## SiNCl (space group Pca21)
r²SCAN results
K0: 30 GPa

## Na2Se (space group P63/mmc)
r²SCAN results
shear modulus: 10 GPa
Young's modulus E: 27 GPa

## NaCl
derived from diffusion Monte Carlo on cohesion (with LDA's fixed nodes) and from the RPA on formation and cohesion (on r2SCAN's orbitals) results
cohesive energy missed by the RPA: 0.11 eV atom⁻¹

## Cr2CeSi2C(102) slab (space group P4/mmm)
r²SCAN results
specific surface energy: 1.7 J m⁻²

## CaAuAs (space group P63/mmc), (10-13) surface
r2SCAN+rVV10 results
specific surface energy: 0.9 J m⁻²

## roquesite (InCuS2)
derived from AFQMC on cohesion (with the RPA's size correction) results
electron correlation contribution to the cohesive energy: 1.70 eV atom⁻¹

## SnGa2CaN4 (space group I-42m)
r²SCAN results
density ρ: 5.35 g/cm^3
energy relative to competing phases: 162 meV per atom
E_coh per atom: 4.24 eV atom⁻¹

## CuNa2As (space group Cmcm)
the RPA on formation and cohesion (on r2SCAN's orbitals) results
formation energy in the random phase approximation: -0.49 eV atom⁻¹
RPA cohesive energy: 2.51 eV atom⁻¹

## AgSrTeF (space group P4/nmm)
HSE results
calculated minimum direct band gap: 2.22 eV

## C2/c clinoferrosilite (FeSiO3)
r2SCAN+U results
magnetic moment per atom: 0.0 μB per atom

## Nb2MnO6 (space group Pbcn)
r²SCAN results
shear modulus: 66 GPa
Young's modulus E: 171 GPa

## Li4Ge3 (space group Immm)
r²SCAN results
volume per atom: 15 Å3/atom